With HSE06, we obtain for Mn_Ni (site 1 of 2) in rhombohedral cesium nickel trifluoride (#160) (substituted fraction x = 1/6) a substitution energy of -1.00 eV.

With PET-OMat-S (machine-learned potential), we obtain for Ni_Rh in orthorhombic Li3RhH4 (#63) (substituted fraction x = 1/8) a substitution energy of 0.81 eV.

With PET-OMat-S (machine-learned potential), we obtain for Sr_Ti in tetragonal lead titanium oxide (#99) (substituted fraction x = 1/8) a substitution energy of 4.74 eV.

With LDA, we obtain for Nb substituting for W (site 3 of 3) in W3MoS2Te6 (Pmm2) (1 in 6) (remark: doubtful: it includes the strain energy of another functional's geometry) a substitution energy of -0.80 eV.

With PBEsol, we obtain for Be_Fe (next to 4 Al and 4 Fe) in cubic triiron aluminide (#225) (substituted fraction x = 1/24) a substitution energy of 0.12 eV.

With LDA, we obtain for Cl substituting for S in a sheet of MoSSe (1 in 12) (remark: doubtful: it includes the strain energy of another functional's geometry) a substitution energy of 1.10 eV.

With PBEsol, we obtain for As_Te in rhombohedral HfTeH2 (#160) (substituted fraction x = 1/16) (remark: doubtful) a substitution energy of 0.47 eV.

Calculations on Hg_Ga in trigonal ScPtGa (#157) (substituted fraction x = 1/9) with PBEsol yield a substitution energy of 0.90 eV.

Calculations on Mn_Cu in tetragonal Mg4AuCu (#97) (substituted fraction x = 1/4) with LDA (remark: doubtful: it includes the strain energy of another functional's geometry) yield a substitution energy of 1.67 eV.

Calculations on Mn_Mg (4-fold site) in majindeite (Mg2Mo3O8) (substituted fraction x = 1/4) with PBEsol (remark: doubtful: the cells may differ in a second way, such as a distortion that only some of them made, so their differences needn't come from the stated change) yield a substitution energy of 2.29 eV.

With r²SCAN-L, we obtain for Mo_Y (12-fold site) in tetragonal YSi3 (#139) (substituted fraction x = 1/8) (remark: doubtful: it includes the strain energy of another functional's geometry) a substitution energy of 3.37 eV.

With PBEsol, we obtain for Sb_Sn (site 2 of 2) in monoclinic PbSn4Te5 (#12) (substituted fraction x = 1/12) a substitution energy of 0.87 eV.

With r2SCAN, we obtain for Pd_Au (site 4 of 4) in triclinic Ca3Au8Si3 (#2) (substituted fraction x = 1/16) (remark: doubtful: it includes the strain energy of another functional's geometry) a substitution energy of -0.74 eV.

Calculations on Si_Sn in monoclinic SnGe5 (#11) (substituted fraction x = 1/8) with HSE06 (remark: doubtful: it includes the strain energy of another functional's geometry) yield a substitution energy of -0.09 eV.

With SevenNet-l3i5 (machine-learned potential), we obtain for Pt_Pd (site 2 of 3) in orthorhombic Pd3Cu3In2 (#47) (substituted fraction x = 1/12) a substitution energy of -0.15 eV.

Calculations on Ni substituting for Ge in LaZn2GaGe (Cmme) (1 in 6) with SOGGA (remark: doubtful: it includes the strain energy of another functional's geometry) yield a substitution energy of 0.62 eV.